First-principles data

When the (110) surface of Y2CoAg in P4/mmm (9.5 Å film) is calculated with PBEsol, the average nearest-neighbor distance ⟨d_NN⟩ is 2.763 angstrom, the film thickness t from the outermost nuclear positions is 7.214 angstrom and the separation of the closest pair of atoms is 2.589 angstrom. We ran PET-OMAD-S (machine-learned potential) on a neutral W vacancy (8-fold site) in TaW2Mo4 in I4mm (35-atom cell, from the pure elements) and found that its ΔE_f is 3.63 eV. We ran SCAN+rVV10 on substitutional Sb on the Si site in Fe2Si in P-3m1 (25% Sb) and found that its electronic DOS in a window of about ±0.4 eV centered on the Fermi energy is 0.607 states/eV per atom, its spin polarization ratio near the Fermi energy is -37.98 %, its net spin magnetic moment per cell is 16.73 μB and its maximum site-projected spin moment is 2.760 μB. When a neutral Sc vacancy in Sc2HfRu3 in P4/mmm (24-atom cell, from the pure elements) is calculated with r2SCAN, the ΔE_f is 5.40 eV. When the (110) surface of Mg2PtSn in P4/mmm (8.9 Å film) is calculated with WC (remark: doubtful: it includes the strain energy of another functional's geometry), the surface energy σ is 0.92 J/m^2. When substitutional Cd on the Mg site in MgSc2CSn in P2/m (1 in 6) is calculated with r²SCAN+D3(BJ)-ATM+SOC, the electronic DOS in a window of about ±0.4 eV centered on the Fermi energy is 0.178 states/eV per atom. We ran HISS on substitutional Sb on the As site in BaNbNiAs2 in I-4m2 (1 in 10) and found that its electronic DOS in a window of about ±0.4 eV centered on the Fermi energy is 0.482 states/eV per atom. We ran r2SCAN on the (010) surface of WAs2 in Cmc2_1 (11.7 Å film) and found that its electronic DOS in a window of about ±0.2 eV centered on the Fermi energy is 0.351 states/eV per atom. When the (010) surface of In2SnBr2I2 in C2/m (10.8 Å film) is calculated with PBEsol, the CBM depth below vacuum is 4.22 eV. We ran PET-OMat-S (machine-learned potential) on the (11-20) surface of MgYPt4Al2 in R-3m (8.6 Å film) and found that its surface energy σ is 1.27 J/m^2. We ran TASK on the (110) surface of Hf3TaRh2 in P4/mmm (9.2 Å film) and found that its electronic DOS in a window of about ±0.2 eV centered on the Fermi energy is 0.509 states/eV per atom. We ran r2SCAN on the (010) surface of SrAgCrTe3 in P2_1/m (6.3 Å film) and found that its surface energy σ is 0.61 J/m^2. We ran HSE06 on a neutral As vacancy in Li3As in P63/mmc (24-atom cell) (remark: doubtful) and found that its net spin magnetic moment per cell is 0.500 μB and its maximum site-projected spin moment is 0.008 μB. When Hf2TiVTe8 in C2/m is calculated with HSE06+D3(BJ), the net magnetic moment μ is 0.14 μB/atom. We ran r²SCAN+D4 on the (11-20) surface of Cu3Al in P3m1 (6.6 Å film) and found that its electronic DOS in a window of about ±0.2 eV centered on the Fermi energy is 0.233 states/eV per atom. We ran r2SCAN on Mn substituting for Ti in Ti2Pd2InGa in P-6m2 (1 in 12) (remark: doubtful) and found that its ΔE_sub is 0.15 eV. When a neutral La self-interstitial in LaTiO3 in P-1 (30-atom cell, from the pure elements) is calculated with rev-vdW-DF2 (remark: doubtful: it includes the strain energy of another functional's geometry), the ΔE_f is 1.04 eV. We ran HSE06 on the (110) surface of CsPSSe2 in Immm (11.4 Å film) and found that its CBM depth below vacuum is 2.94 eV. We ran r²SCAN+D3(BJ) on VSn2TaTe5Se3 in Pm and found that its calculated electronic band gap is 0.00 eV. When a neutral S vacancy in NpS in Pm-3m (32-atom cell, Np-rich) is calculated with PBEsol, the ΔE_f is 2.12 eV. When the (110) surface of Nb2MnPd in P4/mmm (6.1 Å film) is calculated with BLYP, the calculated electronic band gap is 0.00 eV. We ran r2SCAN on the (100) surface of La4Pd2Ag5 in P2/m (14.8 Å film) and found that its surface energy σ is 0.88 J/m^2. When a neutral Zr-on-Mo antisite (site 3 of 3) in Zr2TiMo3N6 in P312 (36-atom cell) is calculated with PBEsol, the electronic DOS in a window of about ±0.4 eV centered on the Fermi energy is 0.364 states/eV per atom. When substitutional Ge on the O site (site 3 of 4) in mullite-type Bi2Al4O9 (1 in 18) is calculated with DD-r²SCANH, the calculated width of the largest electronic gap close to E_F is 1.652 eV and the calculated highest occupied to lowest unoccupied eigenvalue gap is 1.150 eV.